Na2HgSiS4 in I-42m was studied in GGA-PBEsol, where its V/N equals 24.0 Å3/atom.

rhombohedral LiSc2NbO6 in R3 (+4.5% (0001) biaxial strain) was studied in HSE06, where its V/N equals 12.3 Å3/atom.